First-principles data

We ran a model fitted to full electron-phonon transport (PBEsol, on bands fitted to HSE06's, with spin-orbit coupling) on Rb<sub>2</sub>PtICl<sub>3</sub> in Amm2 and found that its optimised power factor S²σ for hole doping (directional mean, model calibrated on full matrix elements) is 1.6 μW/(cm K²).